Calculated properties

MoRh2Al3 (P4/mmm)
functional: PBEsol
density of states N(E) averaged over approximately E_F ± 0.4 eV: 0.588 states/eV per atom
degree of spin polarisation around E_F: 5.87 %
maximum local spin moment: 0.260 μ_B

tetragonal LaC2 (I4/mmm)
functional: r2SCAN
density of states N(E) averaged over approximately E_F ± 0.4 eV: 0.285 states/eV per atom

Ga2Cu3NiHf2 (P3m1)
functional: PBEsol
density of states N(E) averaged over approximately E_F ± 0.4 eV: 0.446 states/eV per atom

ZnAuLa2Ge2 (P-6m2)
functional: r2SCAN
density of states N(E) averaged over approximately E_F ± 0.4 eV: 0.606 states/eV per atom